First-principles data

According to PBEsol, CaMg2Sb2 (space group P-3m1) has a calculated band gap E_g of 0.67 eV.

At the r2SCAN+rVV10 level, Pb3Ti2SnO9 (space group Cm) shows an orientationally averaged effective hole mass (harmonic average) of 0.658 m_e.

At the PBEsol level, IrCo₂ (space group P3̄m1) (biaxially strained by +1.6% in the (0001) plane) shows a net magnetic moment μ of 1.06 Bohr magnetons per atom.

According to SevenNet-l3i5 (machine-learned potential), Ti12BCSi4 (space group P-62m) (-1.6% biaxial strain in the (0001) plane) has an energy relative to the unstrained structure of 5.800 meV atom⁻¹ and a half-trace of the in-plane stress tensor (compression negative) of -4.043 GPa.